Calculated properties

Li3CuNb8O22 [P1, #1]; r²SCANh; formation energy: -2.72 eV/atom
Zr2GaN [P6_3/mmc, #194]; r²SCANh; formation energy: -1.29 eV/atom
Rb2Ag2ZrS4 [C222, #21]; r²SCAN+rVV10; formation energy: -1.19 eV/atom
In2S3 [R-3c]; HSE06; formation energy: -0.65 eV/atom [observed: In2S3 (I41/amd): formation enthalpy = -355.8 kJ/mol (298 K)]
ScGeSe [P-3m1]; r²SCAN+rVV10; formation energy: -1.08 eV/atom
Cu17Ag23 [P1, #1]; r2SCAN; formation energy: 0.11 eV/atom
Nd5BiTe4 [Immm, #71]; r²SCAN+rVV10; formation energy: -1.60 eV/atom
Ta4SiC2 [Cmcm]; r2SCAN; formation energy: -0.63 eV/atom